{"formula": "Cr4OF11", "sg": "#1", "xc": "r2SCAN+U", "shear modulus [GPa]": 51.0, "Young's modulus [GPa]": 115, "Poisson ratio": 0.12, "density [g/cm³]": 3.93, "hydrostatic bulk modulus [GPa]": 45.7, "universal anisotropy index": 2.6}
{"formula": "Pr2Ni2Sn", "sg": "#71", "xc": "DFT-r2SCAN", "shear modulus [GPa]": 25.6, "Young's modulus [GPa]": 69.5, "Poisson ratio": 0.36, "density [g/cm³]": 7.90, "hydrostatic bulk modulus [GPa]": 80.8, "universal anisotropy index": 0.73}
{"formula": "Mo3Cr2MnB4", "sg": "#38", "xc": "DFT-r2SCAN", "shear modulus [GPa]": 197, "Young's modulus [GPa]": 475, "Poisson ratio": 0.21, "density [g/cm³]": 7.95, "hydrostatic bulk modulus [GPa]": 271, "universal anisotropy index": 0.09}
{"formula": "Ni2AuGe4", "sg": "#166", "xc": "DFT-r2SCAN", "shear modulus [GPa]": 39.1, "Young's modulus [GPa]": 106, "Poisson ratio": 0.35, "density [g/cm³]": 9.06, "hydrostatic bulk modulus [GPa]": 121, "universal anisotropy index": 0.90}
{"formula": "HfZn3Ga3", "sg": "#166", "xc": "DFT-r2SCAN", "shear modulus [GPa]": 51.5, "Young's modulus [GPa]": 129, "Poisson ratio": 0.26, "density [g/cm³]": 7.82, "hydrostatic bulk modulus [GPa]": 87.4, "universal anisotropy index": 0.64}
{"formula": "Co2ZnSn4", "sg": "#166", "xc": "DFT-r2SCAN", "shear modulus [GPa]": 46.6, "Young's modulus [GPa]": 120, "Poisson ratio": 0.29, "density [g/cm³]": 8.20, "hydrostatic bulk modulus [GPa]": 95.8, "universal anisotropy index": 0.31}
{"formula": "La2Pt3Si", "sg": "#25", "xc": "DFT-r2SCAN", "shear modulus [GPa]": 25.2, "Young's modulus [GPa]": 70.3, "Poisson ratio": 0.39, "density [g/cm³]": 11, "hydrostatic bulk modulus [GPa]": 103, "universal anisotropy index": 0.69}
{"formula": "T2-MgAl2C2", "sg": "P-3m1", "xc": "DFT-r2SCAN", "shear modulus [GPa]": 101, "Young's modulus [GPa]": 245, "Poisson ratio": 0.22, "density [g/cm³]": 2.98, "hydrostatic bulk modulus [GPa]": 140, "universal anisotropy index": 1.8}